Simulation summary

| Crystal | Symmetry | Method | Voigt–Reuss–Hill shear modulus [GPa] | Young's modulus (Voigt–Reuss–Hill average) [GPa] | Frequency of the highest optical mode at Γ in the computed cell [cm-1] | E_mix (ref. HgAsP and HgSbP, both R3m) [meV per atom] | Poisson's ratio from the Hill-averaged bulk and shear moduli | Longitudinal sound speed in the polycrystalline material [km s⁻¹] |
|---|---|---|---|---|---|---|---|---|
| monoclinic Hg3SbAs2P3 | Cm, monoclinic | r2SCAN+D3(BJ) | 14.37 | 36.44 | 406.8 | 2.302 | 0.268 | 2.567 |